DFT results

Q: What does LDA give for Au2HgSiTe4 [I-42m, tetragonal]?
A: The volume is 29.3 Å^3/atom.